Simulation summary

Crystal; Method; Remark; ΔE_f [eV atom⁻¹]
antiperovskite CErRh3; DFT-PBEsol; doubtful: the run may have ended in a false, metastable or unconverged electronic or spin state; -0.38